underdense amorphous InGaZnO$_4$ of density 5.53 g/cm³, O atom (bonded to 2 In and 2 Ga; 3.20 Å from the defect) at an O vacancy holding two H (charge +2; as one H on metal and a hydroxyl; the missing O was bonded to 2 In and 1 Zn; nearest metals In at 2.1 Å, In at 2.1 Å, Zn at 2.6 Å, Zn at 3.6 Å and Zn at 3.6 Å) by LAK on r2SCAN geometries (remark: such values missed their lab check; a learned potential made the glass) -> nuclear quadrupole coupling constant C_Q of ¹⁷O 1.50 MHz